Simulation summary

formula	symmetry	case	method	remark	result
Cu	Fm-3m	Co_Cu–F_Cu defect pair, 108 atoms in the defect-free supercell	DFT-r2SCAN	this method missed its lab check on indium's pairs in Cu and Ag; a lower filling of the d orbitals may be missing	binding energy E_b in the most energetically favorable arrangement identified (positive values indicate attraction) 0.065 eV
graphene (free-standing) with a six-atom, single-ring vacancy, plus one F atom	-	-	r2SCAN+rVV10	barely checked against measurements	E(host) + E(free atom) − E(host + atom) at the lowest-energy site 5.29 eV; formation energy at the deepest site with ½ F₂ as reference -4.45 eV; energy relative to an adatom on the pristine sheet, at its deepest site -3.78 eV
one Ca atom on free-standing monolayer 1H-MoS2 with three empty S columns about one ring	-	-	HSE06+rVV10 on r2SCAN+rVV10 geometries	the same calculation in r2SCAN+rVV10 missed its lab check; a lower state that displaces an atom of the sheet isn't counted	depth of the deepest binding site below the free-atom energy (positive if bound) 4.52 eV; energy at the most stable site relative to an adatom on the pristine sheet -2.98 eV
Co	Fm-3m	interstitial C-C pair, 108-site supercell, C–C distance 4.33 Å, no shared host neighbors, each C coordinated by 6 Co	RPBE on rescaled r2SCAN geometries	not checked against measurements	pair binding energy (positive when binding is favorable) -0.026 eV